First-principles data

Compound & Symmetry & Functional & Result \\
\hline
MoRh$_{2}$Pt$_{4}$ & C2/m, monoclinic & r²SCAN & EFG asymmetry (Mo) 0.58 \\
Hf$_{2}$FeCoIr$_{2}$In$_{2}$ & P$\bar{4}$m2, tetragonal & r²SCAN & density of states at the Fermi level with spin-orbit coupling 0.31 per eV per atom \\
Gd/Ga$_{2}$AsP(001) interface & - & r²SCAN & interface energy -3.95 J/m2 \\
Cu$_{2}$ZnSiSe$_{2}$S$_{2}$ & Fmm2, orthorhombic & r²SCAN & square root of the a-axis mean-square displacement of Si at 298 K 0.085 Å; root-mean-square displacement of silicon atoms along b at 298 K 0.084 Å; r.m.s. amplitude of thermal vibration of Si along the c-axis at T = 298 K 0.083 Å; square root of the a-axis mean-square displacement of Se at 298 K 0.097 Å; root-mean-square displacement of selenium atoms along b at 298 K 0.087 Å; r.m.s. amplitude of thermal vibration of Se along the c-axis at T = 298 K 0.088 Å \\